Computed values

[HSE06-D3//r²SCAN+rVV10] aniline adsorbed on bare zinc-blende ZnS(110), non-dissociative adsorption, θ = 0.82 nm⁻² (remark: the same calculation in r2SCAN+rVV10 missed its lab check): ΔE_ads (negative means binding) = -1.42 eV
[r²SCAN+rVV10] rock-salt phase of Al0.75Sc0.25N containing 8.33 at.% Si (cation basis) and 8.33 at.% C (anion basis), fully relaxed, single Al32Sc12Si4C4N44 SQS: volume per cation = 18.33 Å^3
[HSE06 ΔSCF on r²SCAN+rVV10 geometries] bare In0.5Ga0.5As(110) surface, O atom (bonded to H and O) of intact adsorbed H2O2, θ = 0.69 nm⁻² (remark: its lab check passed, but had no case like this; the alloy is an ordered stand-in; at best metastable, as a reacted form is lower; less sure, as electrons probably drifted into a level that the hole pulls down): O 1s binding energy (referenced to the vacuum level of the adsorbate-free surface, calibrated to one measured line) = 538.06 eV
[LAK on r²SCAN geometries] amorphous 1:2:1 indium-gallium-zinc oxide, O atom (bonded to 1 In and 2 Ga; 2.88 Å from the defect) at an O vacancy holding two H (charge 0; as two H on metals; the missing O was bonded to 2 Ga and 1 Zn; nearest metals Ga at 1.7 Å, Zn at 2.6 Å, Ga at 2.6 Å, Ga at 3.1 Å and Ga at 3.1 Å) (remark: such values missed their lab check; a learned potential made the glass; includes a lasting rearrangement of the glass): ¹⁷O QCC (C_Q) = 4.72 MHz
[PBE0-D3(BJ)//ωB97X-D3(BJ)] gas-phase dissociative ionization Mg(OH)(acac) + e⁻ → Mg(OH)⁺ + acac + 2 e⁻, acac: acetylacetonato (remark: not checked against measurements): E_th (thermochemical, 0 K) = 12.55 eV
[PBEsol ΔSCF on r²SCAN+rVV10 geometries] am-HfO2 with a surface OH concentration of 6.7 per nm², C atom (bonded to H and 2 C; one of 5 alike) of intact adsorbed aniline, θ = 0.84 nm⁻² (remark: not checked against measurements; one small patch, and a learned potential made the glass): carbon 1s core-level binding-energy shift relative to C bonded to H and 2 C in gaseous aniline, a mean over 5 such atoms = -0.53 eV
[r²SCAN molecular dynamics] hexagonal GaN (P6_3mc, no. 186), N primary knock-on atom (PKA), 192-atom wurtzite supercell at 0 K, primary knock-on atom bound to 4 Ga, impulse approx. 3° from [000-1] and 3° from aiming at a bonded neighbour, launch line offset 0.1 Å from the Ga atom 1.9 Å ahead (remark: not checked against measurements; the pseudopotentials are a few % off in the closest collision; from the kinematics of one head-on collision with a free atom): threshold Xe ion energy for any lasting displacement damage = 203 eV, minimum electron kinetic energy to reach the recoil threshold for any residual lattice damage = 339 keV
[HSE06 at r²SCAN's lattice] monoclinic ZrO2 (P21/c), N on O's site next to Y on Zr's site, charge +3, at a 3-fold site of O, C1 symmetry, local vibrational mode: the 2nd highest of 2, an asymmetric O-N-O stretch (remark: its lab check passed, but had no case like this): harmonic vibrational wavenumber = 1035 1/cm
[HISS + one-dimensional multiphonon theory with HSE06 coupling] β-Ga2O3 (C2/m, no. 12), vacancy–hydrogen defect pair (V_Ga–H_i), at the Ga site with 4 O neighbors (average distance 1.84 Å), spin moment 1 μB in the +1 charge state and 2 μB in the 0 charge state, with the +1 charge state in a metastable structure (remark: may be a broken-symmetry spin state; one charge is never the lowest (negative U); the spin is unsure; the host also self-traps holes; from an extrapolated curve; other routes probably dominate; such values missed their lab check badly, and real capture can be far faster): σ_p(T = 300 K) for direct multiphonon capture of a hole at a defect of charge 0 = 9.6e-18 cm²
[r²SCAN+rVV10] amorphous H12Si108 (a-Si:H, 10 at.% H), reaction Si-Si + HBr → Si-Br + H-Si of one molecule with one Si-Si bond, at one 2.29 Å bond picked as typical, with the attacked Si bonded to 1 H and 3 Si, and the leaving Si to 4 Si at angles of 103°, 113° and 123° to the bond, at the transition state (remark: a learned potential made the glass; the attacked bond doesn't fully break): net charge on the attacked Si by Bader partitioning = 0.33 e, AIM charge on the departing silicon atom = -0.21 e, atoms-in-molecules (AIM) net charge of the molecule's bromine = -0.39 e, Bader effective charge of the H atom that undergoes transfer = -0.03 e
[HSE06] near-interface V_Ga at HfO2/GaAs(110), 5.0 Å into the GaAs from interface 2, lower (110) GaAs surface against HfO2, 4 As nearest neighbours (remark: one site in one model; a metastable level; the defect moves or rebonds away from this site; this method missed its lab check; includes rebonding): defect transition level above the valence band of GaAs for charge +3 → +2, without lattice relaxation after the transition = 0.67 eV, E(q = +2, geometry of q = +3) − E(q = +2, relaxed geometry) = 0.46 eV, defect transition level above the valence band of GaAs for charge +2 → +3, without lattice relaxation after the transition = -0.49 eV, E(q = +3, geometry of q = +2) − E(q = +3, relaxed geometry) = 0.71 eV, mass-weighted distortion ΔQ (+3/+2) = 28.7 amu^½ Å
[optB88-vdW//rev-vdW-DF2] reaction Ru(chd)(CO)3* → Ru(cyclo[CH2CHCHCHCHCH])(CO)3* + H* on Al-terminated RuAl(100) precovered with 22.3 Ru per nm², 1.61 nm² cell, chd: 1,3-cyclohexadiene (remark: the same calculation in rev-vdW-DF2 missed its lab check on clean surfaces' barriers; the program warned about an electronic state; the layer rearranges into a higher form than its reference, and a lower one may exist; the search may have missed a lower arrangement of the layer; it binds differently on the clean surface; further bonds break past the saddle): difference in gas-referenced transition-state energy between the covered and clean surfaces (covered − clean) = -4.08 eV
[optB88-vdW//rev-vdW-DF2] AlH(CH3)2Cl* → AlH(CH3)2* + Cl* on the Al-terminated Ni2Al3(10-11) surface (remark: this method puts whole depositions too far uphill): ΔE_r (each adsorbed species calculated separately) = -0.15 eV
[PBEsol with a finer k-mesh on r²SCAN+rVV10 geometries] shorted metal-ferroelectric-metal structure of Pca2_1 ZrO2(111) with Ru(0001) as top and bottom electrodes, 6 cation planes thick, hcp Ru strained to fit the film, abrupt single-domain model, polarization counted from cubic fluorite, with 1 O added for each outermost cation at its top interface, polarized away from the top interface (remark: not checked against measurements; includes any change in the interface's reconstruction): ΔE vs. stoichiometric interface (ref. O2, 0 K, no correction) = -2.27 eV per O added
[r²SCAN] alpha-Al2O3, platinum interstitial defect, net magnetization 0 μB (q = +2), 1 μB (q = +1) (remark: such values missed their lab check): emission FWHM at 0 K for electron capture in charge state +2 = 0.61 eV, PL FWHM (0 K, hole capture, initial charge +1) = 0.60 eV
[r²SCAN on rescaled PBEsol geometries] cubic Ni (Fm-3m, no. 225), unsupported (111) film with a thickness of 0.4 nm, made, 2 atomic layers thick, [1-21] transport direction, T = 300 K (remark: not checked against measurements): ballistic conductance normalised to width = 7.86 G₀/nm, ballistic conductance per unit area = 1.52 ×10¹⁵ S/m², specific ballistic conductance (G/A) divided by its bulk value = 0.903, conductivity normalised by its bulk value at the same constant τ = 1.04, ratio of majority-spin to total ballistic conductance = 38 %